Calculated properties

## interstitially incorporated Ir in amorphous Zr2Al2O7, total cell charge -1, mean over cells of the lowest-energy site
r²SCAN results
remark: a learned potential made the glass
electrons lost by Ir according to Bader charge analysis: -0.47 e
total magnetic moment: 0.0 μB

## interstitially incorporated Ir in amorphous HfAl2O5, total cell charge -1, mean over cells of the lowest-energy site
r²SCAN results
remark: a learned potential made the glass
electrons lost by Ir according to Bader charge analysis: -0.62 e
total magnetic moment: 0.0 μB

## Ir(111), with a quarter layer of O in fcc hollows (2×2), surface Ir atom (bonded to H and 9 Ir, and to Si of the adsorbate; 1.1 Å below the adsorbate-free surface's top heavy atom) beside reacted SiH2(NMe2)2 (split into C4H12N2Si (on Ir and O), H (on O) and H (on Ir)), coverage 0.98 per nm²
r2SCAN on r2SCAN+rVV10 geometries results
remark: other products may be lower
Bader effective charge of iridium in the ground state: -0.61 e
atoms-in-molecules (AIM) charge on Ir with the core vacancy present and its charge counted: -0.71 e

## an extra Ir atom in phosphosilicate glass with one P to eight Si, charge +2, mean over cells' lowest sites
r²SCAN results
remark: the glass is a bond-switching model
electrons lost by Ir according to Bader charge analysis: 1.11 e
total magnetic moment: 1 μB